Simulation summary

PBE gives NiAs-type platinum monobismuthide (remark: without LO-TO splitting) a maximum zone-center phonon frequency (no LO-TO splitting) of 160 cm^-1.
PBE+D3(BJ) gives Zr3S2Se4 (#12) (remark: without LO-TO splitting) a maximum zone-center phonon frequency (no LO-TO splitting) of 302 cm^-1.